Computed values

[MACE-MPA-0 (machine-learned potential)] SiSn (space group R-3m), -1% uniaxial strain along [0001]: ΔE vs. the undeformed cell = 0.716 meV per atom, σ_uniaxial (tensile > 0) = -0.846 GPa
[WC] digallium pentatelluride (space group I4/m), biaxially strained by +1.2% in the (001) plane: ΔE vs. the undeformed cell = 1.983 meV per atom, avg. in-plane stress (+ = tension) = 0.656 GPa
[PBEsol] orthorhombic perovskite bismuth indate (space group Pna2_1), biaxially strained by +2.4% in the (001) plane: ΔE vs. the undeformed cell = 9.247 meV per atom, avg. in-plane stress (+ = tension) = 4.426 GPa
[LDA] zinc indium selenide (space group P-42m), biaxially strained by -1% in the (001) plane: ΔE vs. the undeformed cell = 0.868 meV per atom, avg. in-plane stress (+ = tension) = -0.559 GPa
[MACE-MPA-0 (machine-learned potential)] corundum-type indium(III) sulfide, biaxially strained by -2% in the (11-20) plane: ΔE vs. the undeformed cell = 6.004 meV per atom, avg. in-plane stress (+ = tension) = -2.173 GPa
[r2SCAN] ferroelectric LiNbO3 (space group R3c), +0.5% biaxial strain in the (0001) plane: ΔE vs. the undeformed cell = 0.375 meV per atom, avg. in-plane stress (+ = tension) = 1.127 GPa
[rigid-ion Morse (force field)] two-layer pseudowollastonite (calcium metasilicate), ε_[001] = +1.2%, uniaxial: ΔE vs. the undeformed cell = 0.379 meV per atom, σ_uniaxial (tensile > 0) = 0.810 GPa
[SevenNet-l3i5 (machine-learned potential)] L12 CrNi3, ε_[001] = -1%, uniaxial: ΔE vs. the undeformed cell = 0.530 meV per atom, σ_uniaxial (tensile > 0) = -1.522 GPa
[rigid-ion Morse (force field)] magnesia, ε_[111] = +0.5%, uniaxial: ΔE vs. the undeformed cell = 0.194 meV per atom, σ_uniaxial (tensile > 0) = 1.310 GPa
[LDA] Ca2MgPAs (space group Cmc2_1), biaxially strained by +2.4% in the (010) plane: ΔE vs. the undeformed cell = 8.285 meV per atom, avg. in-plane stress (+ = tension) = 2.362 GPa
[r²SCAN+rVV10] YTeH (space group P-6m2), ε_[0001] = -3.6%, uniaxial: ΔE vs. the undeformed cell = 11.42 meV per atom, σ_uniaxial (tensile > 0) = -5.187 GPa
[r2SCAN] GaAlBiSb (space group Cc), +1.5% shear strain between [001] and [010]: ΔE vs. the undeformed cell = 0.685 meV per atom, τ_shear = 0.478 GPa
[PET-OMAD-S (machine-learned potential)] yttrium scandium tungsten oxide (YSc5WO12) (space group P1), biaxially strained by +2% in the (001) plane: ΔE vs. the undeformed cell = 7.707 meV per atom, avg. in-plane stress (+ = tension) = 5.116 GPa
[r2SCAN] indium tungsten oxide (In6WO12) (space group R-3), ε_[0001] = -3.6%, uniaxial: ΔE vs. the undeformed cell = 11.34 meV per atom, σ_uniaxial (tensile > 0) = -8.334 GPa
[r²SCAN+D4] In3Al3NP5 (space group P3m1), +1% uniaxial strain along [1-100]: ΔE vs. the undeformed cell = 0.709 meV per atom, σ_uniaxial (tensile > 0) = 1.125 GPa
[HSE06+D3(BJ)] Pt3TeS5 (space group Cm), -3% uniaxial strain along [010]: ΔE vs. the undeformed cell = 8.712 meV per atom, σ_uniaxial (tensile > 0) = -4.970 GPa
[r2SCAN] chalcopyrite zinc germanium nitride, +1% equibiaxial strain in (001), other strain components zero: ΔE vs. the undeformed cell = 2.652 meV per atom, avg. in-plane stress (+ = tension) = 3.912 GPa
[PET-OMAD-S (machine-learned potential)] ordered Mg0.5Hg0.5S (space group P3m1), ε_[1-100] = +0.75%, uniaxial: ΔE vs. the undeformed cell = 0.191 meV per atom, σ_uniaxial (tensile > 0) = 0.334 GPa
[vdW-DF] Al2CO (space group R-3m), +2% biaxial strain in the (11-20) plane: ΔE vs. the undeformed cell = 9.203 meV per atom, avg. in-plane stress (+ = tension) = 6.734 GPa
[PBEsol] Rb2MgGeTe4 (space group I-42m), biaxially strained by +0.8% in the (100) plane: ΔE vs. the undeformed cell = 0.558 meV per atom, avg. in-plane stress (+ = tension) = 0.326 GPa
[MACE-MPA-0 (machine-learned potential)] ordered Cs0.5K0.5InPb (space group P4mm), shear strain of +3.38% between the [100] and [001] directions: ΔE vs. the undeformed cell = 0.876 meV per atom, τ_shear = 0.211 GPa
[PBEsol] ordered Ga0.5Al0.5P (space group R-3m), biaxially strained by +3% in the (0001) plane: ΔE vs. the undeformed cell = 18.95 meV per atom, avg. in-plane stress (+ = tension) = 4.794 GPa
[AM05] aluminum selenide (Al2Se5) (space group I4/m), ε_[100] = -2%, uniaxial: ΔE vs. the undeformed cell = 1.576 meV per atom, σ_uniaxial (tensile > 0) = -0.979 GPa
[MEAM (force field)] Mn-Fe compound MnFe2 (space group Cmcm), +2.4% equibiaxial strain in (100), other strain components zero: ΔE vs. the undeformed cell = 12.94 meV per atom, avg. in-plane stress (+ = tension) = 6.816 GPa